Simulation summary

Calculations on (1O + 1Si + 1H)/Si(001) in geometry 525789 with PBEsol yield an energy relative to the starting structure of -1.56 eV.